Rb2CeI4Cl2 (space group C2/m) | r2SCAN+rVV10 | mean atomic volume 39 A^3/atom
SrCrZr2N4 (space group Cmcm) | r2SCAN | mean atomic volume 13 A^3/atom
Na2O6PuTl3 (space group C2/m) | r2SCAN | mean atomic volume 17 A^3/atom
Sr6Ag2Al (space group Fmmm) | r2SCAN | mean atomic volume 38 A^3/atom
BiI2O2Y (space group P4mm) | r2SCAN+rVV10 | mean atomic volume 24 A^3/atom
Al2LaRh3 (space group P6/mmm) | r2SCAN | mean atomic volume 17 A^3/atom
MgNiRhZr (space group F-43m) | r2SCAN | mean atomic volume 16 A^3/atom
BaInMg2Zn (space group I4mm) | r2SCAN | mean atomic volume 28 A^3/atom